{"formula": "unsupported (001) nanosheet comprising 6 cationic layers of t-ZrO2 (P42/nmc)", "case": "indexed with a = 3.6 Å, b = 3.6 Å, c = 5.2 Å, coverage of 1 NH3 per 26 Å² on each surface", "xc": "r2SCAN+rVV10", "remark": "not checked against measurements", "energy of the parent bulk crystal relative to the bulk monoclinic (P21/c) phase [meV per cation]": 60.9}